DFT results

Crystal & Case & Functional & Remark & Standard deviation of the initial-state Zn 1s core-level shift across atoms [eV] & Minimum minus mean Zn 1s binding energy in the initial-state approximation [eV] & Highest initial-state Zn 1s binding energy minus the mean for the same atoms [eV] \\
\hline
In-Ga-Zn oxide (amorphous, 4:1:1 metal atomic ratio) & 12 Zn atoms, defect-free, quenched sample 2 & DFT (r2SCAN) & not checked against measurements; a learned potential made the glass & 0.30 & -0.41 & 0.73 \\
In-Ga-Zn oxide (amorphous, 3:1:2 metal atomic ratio) & 24 Zn atoms, defect-free, quenched sample 7 & DFT (r2SCAN) & not checked against measurements; a learned potential made the glass & 0.23 & -0.37 & 0.43 \\
amorphous InGaZnO4 quenched at 3 K/ps & 24 Zn atoms, defect-free, quenched sample 1 & DFT (r2SCAN) & not checked against measurements; a learned potential made the glass & 0.24 & -0.59 & 0.37 \\
In-Ga-Zn oxide (amorphous, 1:1:2 metal atomic ratio) & 36 Zn atoms, defect-free, quenched sample 6 & DFT (r2SCAN) & not checked against measurements; a learned potential made the glass & 0.34 & -0.73 & 0.87 \\
In-Ga-Zn oxide (amorphous, 4:2:3 metal atomic ratio) & 24 Zn atoms, defect-free, quenched sample 1 & DFT (r2SCAN) & not checked against measurements; a learned potential made the glass & 0.30 & -0.52 & 0.86 \\
In-Ga-Zn oxide (amorphous, 2:1:1 metal atomic ratio) & 18 Zn atoms, defect-free, quenched sample 6 & DFT (r2SCAN) & not checked against measurements; a learned potential made the glass & 0.30 & -0.65 & 0.51 \\
amorphous In-Zn-O with In:Zn = 1:5 & 60 Zn atoms, defect-free, quenched sample 2 & DFT (r2SCAN) & not checked against measurements; a learned potential made the glass & 0.30 & -0.60 & 1.03 \\
In-Ga-Zn oxide (amorphous, 2:1:3 metal atomic ratio) & 36 Zn atoms, defect-free, quenched sample 2 & DFT (r2SCAN) & not checked against measurements; a learned potential made the glass & 0.26 & -0.48 & 0.80 \\